Task: estimate the PBEsol result for LaLu5IrTe2 (Amm2).
Answer: calculated VBM–CBM gap 0.00 eV

Q: What does r2SCAN give for a (100) slab of tetragonal Ga2In2Ca (I4/mmm) (4.6 Å film)?
A: The γ_surf is 0.61 J/m2.

Task: estimate the PBEsol result for a neutral Fe interstitial in tetragonal Fe2La2GeSi (P4mm) (24-atom cell).
Answer: electronic density of states near the Fermi level (within about 0.4 eV) 0.918 states/eV per atom

Task: estimate the r2SCAN+rVV10 result for trigonal MoZrS2Te2 (P3m1).
Answer: lattice parameter along the a axis 3.546 Å and c-axis length 13.21 Å